Computed values

formula & system & theory & remark & result \\
\hline
Si(100)-(2×1), with one H on each dimer atom & reaction Si-H* + Si(OEt)4 → Si-OEt* + SiH(OEt)3 (ligand's swap with surface hydrogen), 1.18 nm² cell & r²SCAN+rVV10 & not checked against measurements; a lower path may exist & activation barrier (from the adsorbed state) 1.37 eV; transition-state energy (relative to the separated reactants) 0.79 eV; reverse barrier (from the adsorbed products) 0.85 eV; overall barrier (largest rise from any state to a later one, desorption included) 1.37 eV \\
α-cristobalite SiO2(101) with a single-silanol surface concentration of 4.9 × 10¹⁴ cm⁻² & reaction O-H* + ZrBr4 → O-ZrBr3* + HBr (first ligand exchange), A_cell = 1.63 nm² & rev-vdW-DF2//r²SCAN+rVV10 & r2SCAN+rVV10 missed its lab check on barriers & activation barrier (from the adsorbed state) 0.64 eV; transition-state energy (relative to the separated reactants) -0.29 eV; reverse barrier (from an intermediate) 0.53 eV; overall barrier (largest rise from any state to a later one, desorption included) 0.64 eV \\